At the transition-state theory on optB88-vdW//r²SCAN+rVV10 (no better than guessing on published processes) level, the initial uptake of MoOCl4 after the inhibitor trimethoxy(propyl)silane (100 Pa; a layer with a one-molecule gap in each cell wherever it stays) on bare TiN(100) vs. a-SiO2, σ(OH) = 4.1 nm⁻² (precursor partial pressure 10 Pa) (remark: r2SCAN+rVV10 missed its lab check on sticking probabilities; first steps on ideal surfaces, not a film's selectivity; one patch of a glass that a learned potential made; the slab has a lower form; this approach missed its lab check on selectivity; uptake on TiN(100) may be too high) shows a lg of the uptake rate on TiN(100) relative to that on SiO2, at 250 °C of 1.5, a lg of the uptake rate on TiN(100) relative to that on SiO2, at 400 °C of 2.2 and a lg of the uptake rate on TiN(100) relative to that on SiO2, at 550 °C of 2.4.